First-principles data

## WMo2AlC2 (P63/mmc, No. 194)
PBEsol results
volume: 12 Å³ per atom

## LaIrGe (P4/nmm)
PBEsol results
remark: doubtful
resistivity from phonons at 300 K (in the basal plane): 76.70 μΩ cm
resistivity from phonons at 300 K (along c): 47.42 μΩ cm
electron-phonon coupling constant λ: 0.281
electrons' mean free path at 300 K: 8.832 nm

## TiWCu2Ge4 (P4mm, No. 99)
AM05 results
density of states within about 0.2 eV of the Fermi level: 0.327 states/eV per atom

## Ga2AlAs3 (I-4m2, No. 119), +2% (001) biaxial strain
HSE06 results
calculated smallest direct gap: 1.437 eV

## Al2B2P3Sb (R3m, No. 160)
PBEsol results
hole mass (harmonic mean over directions): 0.306 m_e
shear modulus (Hill average): 60.26 GPa
Young's modulus (Hill average): 150.3 GPa
elastic constant C11: 181.1 GPa
elastic constant C12: 50.94 GPa

## Mo2Au (Fmmm, No. 69)
r2SCAN results
lattice constant a: 3.279 Å
lattice constant b: 4.348 Å
lattice constant c: 13.61 Å
density: 13.31 g/cm³
mean distance to the nearest neighbour: 2.702 Å
mean distance from Mo to its 12 nearest neighbours: 2.871 Å

## Zn3CdSSeTe2 (Cm)
Stillinger-Weber (force field) results
transverse speed of sound in a polycrystal: 2.353 km/s
elastic Debye temperature: 264.3 K

## Cd4Zn2Se2Te3S (P1), +1% biaxial strain in the (100) plane
Stillinger-Weber (force field) results
remark: without LO-TO splitting
highest zone-center phonon: 391 cm⁻¹

## V3Zn (Pm-3n, No. 223)
PBEsol results
lowest optical phonon at the zone centre (negative if imaginary): 115.7 cm⁻¹

## AgAlSe2O8 (C2/m, No. 12)
WC results
calculated smallest direct gap: 1.974 eV

## AuSbS2 (Pnma)
HSE06+D3(BJ) results
volume: 22 Å³ per atom

## ordered RbMg0.5Cd0.5F3 (Fm-3m, No. 225), +0.75% (001) biaxial strain
PBEsol results
volume: 15 Å³ per atom